DFT results

monoclinic HfO2 (P21/c), Sc on Hf's site next to Sn on Hf's site, charge 0, spin 1/2, about C1 symmetry
functional: hybrid DFT (HSE06)
integrated spin density summed over all Hf sites: -0.03 electrons
integrated spin density summed over all O sites: 1.04 electrons
integrated spin density summed over all Sc sites: -0.01 electrons
integrated spin density summed over all Sn sites: 0.00 electrons